Simulation summary

Hf2IrCu [P4/mmm] by DFT (r2SCAN) => zz component of the Hf electric-field-gradient tensor in its principal axis system -16.6 ×10²¹ V/m², ηQ(Hf) 0.75, magnitude of e²qQ/h at the Hf site 1354 MHz, maximum hafnium nuclear quadrupole resonance (NQR) frequency 273 MHz, zz component of the Ir electric-field-gradient tensor in its principal axis system 17.6 ×10²¹ V/m², ηQ(Ir) 0.00
In₂MnZnO₆ [R3] by r²SCAN + SOC => local orbital moment on Mn for spin quantisation along the c axis -0.015 μB, m_orb(Mn) for M ∥ a -0.015 μB
HoTaO4 [C2/c], Mg on Ho's site by r²SCAN with HSE06 band edges (remark: 4f levels left out) => E(+3/+2) - E_VBM 0.23 eV, E(0/−1) - E_VBM 0.87 eV, E_CBM - E(0/−1) 4.84 eV
Os₂La₁₀Cs₂Br₁₇ [C2/m] by r²SCAN+rVV10 => convex hull distance ΔE_hull 0.0 meV per atom, atomisation energy per atom 4.64 eV per atom, crystal density 4.98 g/cm3, formation energy with SOC -1.857 eV per atom
Sr3YFeO6 [R-3c] by r²SCAN+U => Néel temperature 4.3 K, magnetic ordering temperature in the mean-field approximation 6.4 K
Rb2TiTeO6 [R3] by DFT (r2SCAN) => 1D u_rms(Rb) at 298 K 0.115 Å, 1D u_rms(Ti) at 298 K 0.081 Å, 1D u_rms(Te) at 298 K 0.073 Å, 1D u_rms(O) at 298 K 0.098 Å
K3NpSb3Se8 [R-3m] by r²SCAN+rVV10 => enthalpy of formation -0.96 eV per atom
PtS2 [R-3m], P on S's site by hybrid DFT (HSE06) => E(0/−1) - E_VBM 0.92 eV, E_CBM - E(0/−1) 1.15 eV
barium metasilicate [P2₁2₁2₁], at 300 K by DFT (r2SCAN) => frequency ω at which the normalized cumulative κL reaches 50% 119 cm-1
Pd₃Mn₂Sb [P-3m1] by r²SCAN + SOC => magnetocrystalline anisotropy constant -0.0033 MJ/m³, magneto-crystalline anisotropy energy E_MCA -0.0010 meV per magnetic atom
tantalum triselenide [P2₁/m] by r²SCAN+rVV10 => VLT (10 nm film) 51 %
tetragonal scheelite BiVO4 [I41/a], interstitial V by r²SCAN with HSE06 band edges (remark: further charges may be stable) => E_CBM - E(+1/0) 0.59 eV